First-principles data

monoclinic hafnium dioxide (P2_1/c, #14), complex formed by a F atom occupying an O lattice site and a N interstitial (F_O–N_i) | hybrid DFT (HSE06) (remark: F_O–N_i(-2) can rearrange into a lower defect; F_O–N_i can rearrange into a lower defect) | metastable transition level above valence band (-1/-2) 2.63 eV | metastable transition level below conduction band (-1/-2) 3.06 eV